Simulation summary

r²SCAN+rVV10 run on InSbTe2 (R3m, rhombohedral) finished: shear modulus = 15 GPa, Young's modulus = 37 GPa